Computed values

Crystal; Symmetry; Functional; Calculated direct gap Eg^dir [eV]
Ra2CaBr6; I4/m; r2SCAN+rVV10; 4.10
CuMnF₄; P1̄; HSE06; 2.55